Calculated properties

When Bi substituting for Sb (site 2 of 3) in Al4B2As3Sb3 [Cm] (1 in 9) is calculated with r²SCAN, the lattice constant a is 17.50 Å, the lattice constant b is 3.959 Å, the lattice constant c is 8.012 Å, the mean distance from the doped site to its nearest neighbour is 2.352 Å and the change in volume per atom is 0.553 %.